{"formula": "V3BiPb3O12", "sg": "Cc", "case": "geometry optimized with r2SCAN", "xc": "HLE17", "calculated direct band gap [eV]": 2.70}